compound  case  functional  remark  result
short-circuited V(001)/PbZr$_{0.5}$Ti$_{0.5}$O$_{3}$(001)/V(001) capacitor with a tetragonal P4mm film  17 cation planes thick, ending in PbO, ordered alloy, bcc V strained to fit the film, single domain, at the interface that the polarization points away from  r²SCAN+rVV10  not checked against measurements; the electrode is strained by up to 5.3%; an interface reacted  distance from the film's outermost cations to the electrode's first plane 2.49 Å; buckling of the electrode's first plane 0.06 Å; Bader charge of the nearer half of the electrode 9.23 e/nm²; mean Bader charge of the film's outermost O -1.35 e; greatest height of the film's O beyond its outermost cations 2.17 Å
short-circuited metal-insulator-metal stack (metal: Mo(110), insulator: wurtzite Al$_{0.67}$Sc$_{0.33}$N(0001))  8 cation planes thick, ordered alloy with zigzag chains of the rarer cation, bcc Mo strained to fit the film, abrupt single-domain model, with Al in place of all the outermost cations at its top interface, polarized toward the top interface, at the interface that the polarization points toward  r²SCAN+rVV10  not checked against measurements  distance from the film's outermost cations to the electrode's first plane 2.52 Å; buckling of the electrode's first plane 0.46 Å; Bader charge of the nearer half of the electrode -3.05 e/nm²; mean Bader charge of the film's outermost N -2.32 e; greatest height of the film's N beyond its outermost cations -0.38 Å